First-principles data

Crystal, Symmetry, System, Theory, Remark, Theoretical band gap [eV], expt.
Rb2BaCd2O4, "C2/m, monoclinic", -, DFT (LDA), -, 1.27, -
antiperovskite Mg3NAs, -, -, DFT-HSE06, -, 2.33, -
Ca4AuGa, P4/mmm, on the lattice of Sr4AuGa, DFT-HSE06, -, 0.00, -
LiZr3, "P63/mmc, hexagonal", -, DFT-HSE06, -, 0.00, -
MnHfH6, "R-3m, rhombohedral", -, HISS, -, 0.00, -
Y2RhGa3, Cm, -, DFT-r2SCAN, -, 0.00, -
PbBi2S4, "R-3m, rhombohedral", -, DFT-HSE06, -, 1.34, -
Ba4P2FBr, "P2/m, monoclinic", -, DFT-HSE06, -, 1.67, -
Pb2SnSTe2, "Imm2, orthorhombic", -, AM05, -, 0.00, -
CaLa2SnO, "P4/mmm, tetragonal", -, r2SCAN+rVV10, -, 0.00, -
wurtzite HgTe, -, -, optB86b-vdW, -, 0.00, HgTe (F-43m): band gap 0.0 eV (300 K)
Rb3In2I5, "C2/m, monoclinic", -, DFT-HSE06, -, 3.20, -
B3 BeS, -, biaxially strained by -1.5% in the (111) plane, QSGW, -, 4.86, unstrained BeS (F-43m): band gap 5.5 eV
Fe3PdP, "Pm-3m, cubic", -, DFT-HSE06, -, 0.00, -
HgO2, "Pa-3, cubic", at 15 GPa, N12-SX, -, 1.35, -
ordered W0.75Mo0.25S0.75Se1.25, "P3m1, trigonal", biaxially strained by -2% in the (0001) plane, HSE06+D3(BJ), -, 1.25, -
HfTiGe2O8, I-4, at 4 GPa, DFT-HSE06, -, 4.38, -
Rb2NaLi3H6, "C2, monoclinic", -, DFT-HSE06, -, 3.74, -
CaCuGa3, "F222, orthorhombic", -, PBEsol+D3(BJ), -, 0.00, -
ordered CuSn0.5Si0.5O3, "Pmm2, orthorhombic", -, SCAN, not the ground state, 1.26, -
BiSbSTe2, Cm, +2% uniaxial strain along [010], PBEsol+D3, -, 0.29, -
ordered ZnSe0.25S0.5Te0.25, "Cm, monoclinic", -, DD-RSH-CAM, -, 2.15, -
CaNi4O8, "R-3m, rhombohedral", -0.5% [0001] uniaxial strain, PBEsol+SOC, -, 0.00, -
AlB3AsSb3, "Pmm2, orthorhombic", -, HISS+SOC, -, 1.26, -